Computed values

gas-phase dissociative electron attachment e⁻ + SnCpCl3 → SnCl3 + Cp⁻ / PBE0-D3(BJ)//ωB97X-D3(BJ) (remark: not checked against measurements) / thermodynamic threshold (T = 0 K): 0.40 eV
gas-phase dissociative electron attachment e⁻ + Si(vinyl) → Si⁻ + C2H3 / B2GP-PLYP-D3(BJ)//ωB97X-D3(BJ) (remark: not checked against measurements) / thermodynamic threshold (T = 0 K): 2.16 eV
gas-phase dissociative ionization e⁻ + Ta(NtBu)(NEtMe) → Ta(NtBu)⁺ + NEtMe + 2 e⁻ / PBE0-D3(BJ)//ωB97X-D3(BJ) (remark: not checked against measurements; a ground state's spin is unsure) / thermodynamic threshold (T = 0 K): 10.42 eV
the gas-phase dissociative electron attachment e⁻ + Si(nPr)F3 → Si(nPr)F2 + F⁻ / r2SCAN-D4//ωB97X-D3(BJ) (remark: not checked against measurements) / thermodynamic threshold (T = 0 K): 3.60 eV
gas-phase ion-pair formation e⁻ + AlMe2(OAc) → AlMe(OAc)⁺ + CH3⁻ + e⁻ / r2SCAN-D4//ωB97X-D3(BJ) (remark: not checked against measurements) / thermodynamic threshold (T = 0 K): 9.63 eV
gas-phase dissociative ionization e⁻ + SnH3Me → SnH3⁺ + CH3 + 2 e⁻ / r2SCAN-D4//ωB97X-D3(BJ) (remark: not checked against measurements) / thermodynamic threshold (T = 0 K): 10.40 eV
dissociative attachment process e + AlH2(NH2) → H + AlH(NH2)⁻ in the gas phase / CCSD(T)//ωB97X-D3(BJ) (remark: not checked against measurements) / thermodynamic threshold (T = 0 K): 2.66 eV
the gas-phase dissociative electron attachment e⁻ + MoO2(OH) → MoO(OH) + O⁻ / B2GP-PLYP-D3(BJ)//ωB97X-D3(BJ) (remark: not checked against measurements) / thermodynamic threshold (T = 0 K): 5.14 eV
the gas-phase dissociative electron attachment e⁻ + i-Si4H10 → SiH(SiH3)2⁻ + SiH3 / CCSD(T)//ωB97X-D3(BJ) (remark: not checked against measurements) / thermodynamic threshold (T = 0 K): 0.98 eV
the gas-phase ion-pair formation e⁻ + GaMeF → GaMe⁺ + F⁻ + e⁻ / B2GP-PLYP-D3(BJ)//ωB97X-D3(BJ) (remark: not checked against measurements) / thermodynamic threshold (T = 0 K): 8.46 eV
gas-phase ion-pair formation e⁻ + GeMe3(SMe) → GeMe3⁺ + SMe⁻ + e⁻ / B2GP-PLYP-D3(BJ)//ωB97X-D3(BJ) (remark: not checked against measurements) / thermodynamic threshold (T = 0 K): 7.92 eV
gas-phase dissociative electron attachment e⁻ + BCl(NMe2)2 → B(NMe2)2⁻ + Cl / PBE0-D3(BJ)//ωB97X-D3(BJ) (remark: not checked against measurements) / thermodynamic threshold (T = 0 K): 5.36 eV
gas-phase dissociative ionization e⁻ + HfCl(OMe)2 → HfCl(OMe) + OCH3⁺ (rearranged) + 2 e⁻ / r2SCAN-D4//ωB97X-D3(BJ) (remark: not checked against measurements; the spin-orbit correction may lower a closed shell slightly too much) / thermodynamic threshold (T = 0 K): 12.61 eV
the gas-phase dissociative ionization e⁻ + TiOBr → TiO⁺ + Br + 2 e⁻ / CCSD(T)//ωB97X-D3(BJ) (remark: not checked against measurements; some of this molecule's thresholds have a large triples correction) / thermodynamic threshold (T = 0 K): 10.87 eV
the gas-phase dissociative ionization e⁻ + NiI2 → NiI⁺ + I + 2 e⁻ / CCSD(T)//ωB97X-D3(BJ) (remark: not checked against measurements; includes a large, rough spin-orbit shift; a ground state's spin is unsure) / thermodynamic threshold (T = 0 K): 11.04 eV
electron-impact cracking of Fe(CO)3(NH3) gas to Fe(CO)3⁺ + NH3 + 2e⁻ / B2GP-PLYP-D3(BJ)//ωB97X-D3(BJ) (remark: not checked against measurements; spin-contaminated) / thermodynamic threshold (T = 0 K): 8.16 eV
ion-pair production in the gas phase (e + CH3CF2CH3 → CH3CFCH3⁺ + F⁻ + e), parent molecule: 2,2-difluoropropane / r2SCAN-D4//ωB97X-D3(BJ) (remark: not checked against measurements) / thermodynamic threshold (T = 0 K): 8.88 eV
gas-phase dissociative ionization e⁻ + SiCpH → SiH⁺ + Cp + 2 e⁻ / B2GP-PLYP-D3(BJ)//ωB97X-D3(BJ) (remark: not checked against measurements) / thermodynamic threshold (T = 0 K): 11.00 eV
gas-phase ion-pair process e⁻ + GeH3(OH) → GeH3⁺ + OH⁻ + e⁻ / CCSD(T)//ωB97X-D3(BJ) (remark: not checked against measurements) / thermodynamic threshold (T = 0 K): 10.47 eV
the gas-phase dissociative ionization e⁻ + Mo(CO)4(NMe3) → Mo(CO)3(NMe3)⁺ + CO + 2 e⁻ / r2SCAN-D4//ωB97X-D3(BJ) (remark: not checked against measurements) / thermodynamic threshold (T = 0 K): 8.74 eV
gas-phase dissociative electron attachment e⁻ + GeEt3 → GeEt2⁻ + C2H5 / PBE0-D3(BJ)//ωB97X-D3(BJ) (remark: not checked against measurements) / thermodynamic threshold (T = 0 K): 1.29 eV
gas-phase dissociative ionization e⁻ + AlEtCl2 → AlEtCl + Cl⁺ + 2 e⁻ / ωB97M-V//ωB97X-D3(BJ) (remark: not checked against measurements) / thermodynamic threshold (T = 0 K): 18.15 eV
gas-phase dissociative ionization e⁻ + Si(vinyl)2 → Si(vinyl)⁺ + C2H3 + 2 e⁻ / r2SCAN-D4//ωB97X-D3(BJ) (remark: not checked against measurements) / thermodynamic threshold (T = 0 K): 10.28 eV
gas-phase dissociative ionization e⁻ + In(OMe) → In + OCH3⁺ (rearranged) + 2 e⁻ / r2SCAN-D4//ωB97X-D3(BJ) (remark: not checked against measurements) / thermodynamic threshold (T = 0 K): 10.72 eV